First-principles data

Formula; Space group; Case; Functional; Result
MnNi3S2Se2; No. 35; cell parameters taken from CoNi3Se2S2; r²SCAN; N(E) within ~0.2 eV of EF 0.532 states/eV per atom
AgIr2Ru4; No. 44; pressure: 6 GPa; GGA-PBEsol; N(E) within ~0.2 eV of EF 0.936 states/eV per atom
A15 SnV3; No. 223; uniaxially strained by -2.4% along [111]; HSE; "N(E) within ~0.2 eV of EF 0.816 states/eV per atom; strain energy 0.970 meV atom⁻¹; axial stress under uniaxial loading (tensile positive) -1.302 GPa"
Ga2B2As3Sb; P3m1; -2% biaxial strain in the (10-10) plane; PBEsol+D3(BJ); N(E) within ~0.2 eV of EF 0.154 states/eV per atom
Cr8Ru; No. 139; +3% biaxial strain parallel to (001), zero out-of-plane strain; GGA-PBEsol; "N(E) within ~0.2 eV of EF 1.069 states/eV per atom; strain energy 40.03 meV atom⁻¹; ⟨σ∥⟩ (tension positive) 17.64 GPa"
HfMoSi2C4; P3m1; on the lattice of TiMoSi2C4; LDA; N(E) within ~0.2 eV of EF 0.295 states/eV per atom
CNb; No. 187; -; LDA; "N(E) within ~0.2 eV of EF 0.806 states/eV per atom; Fermi velocity averaged over the Fermi surface 3.742 10⁵ m/s"
Ag3Ta; No. 225; -; LDA; "N(E) within ~0.2 eV of EF 0.437 states/eV per atom; Fermi velocity averaged over the Fermi surface 4.440 10⁵ m/s"
Ga2Mn; No. 123; -; GGA-PBEsol; "N(E) within ~0.2 eV of EF 0.466 states/eV per atom; Fermi velocity averaged over the Fermi surface 3.900 10⁵ m/s; spin polarization around the Fermi energy -5.51 %; G_Hill 72.66 GPa; aggregate Young's modulus Y (VRH) 179.6 GPa; elastic stiffness coefficient c11 244.6 GPa"
gamma-FeSi2; -; shear strain of +4.5% between the [110] and [001] directions; rSCAN; "N(E) within ~0.2 eV of EF 0.830 states/eV per atom; Fermi velocity averaged over the Fermi surface 4.175 10⁵ m/s; strain energy 3.415 meV atom⁻¹; stress in shear 1.976 GPa"
V5Si; Cmmm; at 5 GPa; GGA-PBEsol; N(E) within ~0.2 eV of EF 0.937 states/eV per atom
Sr3PtIn3Sn2; P-62m; -; revTPSS; N(E) within ~0.2 eV of EF 0.381 states/eV per atom
Ge2HgSnTe4; No. 65; -; HSE; N(E) within ~0.2 eV of EF 0.209 states/eV per atom
HfSnSe2Te2; Cm; -; LDA; N(E) within ~0.2 eV of EF 0.267 states/eV per atom
Pt3V2; No. 63; -; HSE; N(E) within ~0.2 eV of EF 0.652 states/eV per atom
BaAg2As2; I4/mmm; at 1 GPa; LDA; N(E) within ~0.2 eV of EF 0.390 states/eV per atom
SiTe2; No. 140; pressure: 1.5 GPa; GGA-PBEsol; N(E) within ~0.2 eV of EF 0.501 states/eV per atom
PaAsTe; P4/nmm; -; HSE; N(E) within ~0.2 eV of EF 0.692 states/eV per atom
CaLi; No. 221; -; GGA-PBEsol; "N(E) within ~0.2 eV of EF 0.940 states/eV per atom; Fermi velocity averaged over the Fermi surface 5.257 10⁵ m/s; G_Hill 9.03 GPa; aggregate Young's modulus Y (VRH) 23.04 GPa; elastic stiffness coefficient c11 24.36 GPa; elastic stiffness coefficient c12 13.49 GPa"
PbRh2Sn3; No. 42; -; HSE; "N(E) within ~0.2 eV of EF 0.316 states/eV per atom; G_Hill 49.15 GPa; aggregate Young's modulus Y (VRH) 129.5 GPa; νH 0.318; longitudinal wave velocity of the polycrystalline aggregate 4.156 km s⁻¹; polycrystalline transverse sound velocity 2.149 km s⁻¹"
FeIr3Mn4; No. 139; -; r²SCAN; "N(E) within ~0.2 eV of EF 0.512 states/eV per atom; spin polarization around the Fermi energy 94.66 %; G_Hill 97.83 GPa; aggregate Young's modulus Y (VRH) 247.3 GPa; elastic stiffness coefficient c11 335.2 GPa; elastic stiffness coefficient c12 39.55 GPa"
CeMnNiGe2; I-4m2; -; r2SCAN+SOC; "N(E) within ~0.2 eV of EF 1.125 states/eV per atom; max. atomic spin moment ms 3.545 Bohr magnetons; magnitude of the largest atomic orbital magnetic moment 0.300 Bohr magnetons"
In2OTi6; No. 164; input structure in space group C2/m; r²SCAN; "N(E) within ~0.2 eV of EF 0.918 states/eV per atom; E − E(P-3m1) 0.00 meV atom⁻¹"
CoRuTa; No. 194; -; HISS; N(E) within ~0.2 eV of EF 0.326 states/eV per atom